DFT results

r²SCAN predicts that InAl3N2P2 (space group Cm) has a mean bond length between the P site and its 4 nearest neighbours of 2.351 Å.

r²SCAN predicts that GaAlIn₂N₃P (space group Cm, monoclinic) has a mean bond length between the P site and its 4 nearest neighbours of 2.352 Å.

PBEsol predicts that Fe2P2O7 (space group C2/m) has a mean bond length between the P site and its 4 nearest neighbours of 1.543 Å.

r²SCAN gives Zn₂P₂O₇ (space group C2/c, monoclinic) a mean bond length between the P site and its 4 nearest neighbours of 1.540 Å.